Calculated properties

| Compound | Symmetry | Case | Method | Remark | Result |
|---|---|---|---|---|---|
| IrSi | Pnma | free-standing 0.42 nm thick (101) film, 6 atomic layers, both faces Ir-terminated and cut 0.21 Å above the next Si layer, 300 K, current along [010] | PBEsol + non-self-consistent spin-orbit coupling on rescaled r2SCAN geometries | not checked against measurements; partly reconstructed from the ideal cut | ballistic conductance per width 2.81 G₀/nm; ballistic conductance per cross-sectional area 0.525 ×10¹⁵ S/m²; ratio to the bulk's ballistic conductance per area 0.773; ratio to the bulk's conductivity (at the same constant relaxation time) 0.724 |
| Nb | Im-3m | free-standing 1.15 nm thick (111) film, 12 atomic layers, 300 K, current along [10-1] | PBEsol on rescaled r2SCAN geometries | not checked against measurements; functionals differ widely on its moments | ballistic conductance per width 7.86 G₀/nm; ballistic conductance per cross-sectional area 0.535 ×10¹⁵ S/m²; ratio to the bulk's ballistic conductance per area 0.280; ratio to the bulk's conductivity (at the same constant relaxation time) 0.109 |
| Rh | Fm-3m | free-standing 1.21 nm thick (110) film, 9 atomic layers, with 9.8 O atoms/nm² adsorbed in an ordered layer on the top face, 300 K, current along [1-10] | DFT-r2SCAN | not checked against measurements; magnetic here, unlike the bulk, perhaps spuriously; functionals differ widely on its moments; another spin state competes | ballistic conductance per width (Fermi level shifted by -0.2 eV) 23.4 G₀/nm; ballistic conductance per width (Fermi level shifted by -0.1 eV) 23.9 G₀/nm; ballistic conductance per width (Fermi level shifted by +0.1 eV) 23.4 G₀/nm; ballistic conductance per width (Fermi level shifted by +0.2 eV) 22.6 G₀/nm |
| MoP | P-6m2 | free-standing 0.84 nm thick (10-10) film, 6 atomic layers, unlike faces with the top one P-terminated, with 9.7 H atoms/nm² adsorbed in an ordered layer on the top face, 300 K, current along [1-210] | RPBE on rescaled r2SCAN geometries | not checked against measurements | ballistic conductance per width 6.76 G₀/nm; ballistic conductance per cross-sectional area 0.619 ×10¹⁵ S/m²; ratio to the bulk's ballistic conductance per area 1.03; ratio to the bulk's conductivity (at the same constant relaxation time) 0.612; ratio to the clean film's ballistic conductance (along the same crystal direction) 0.880 |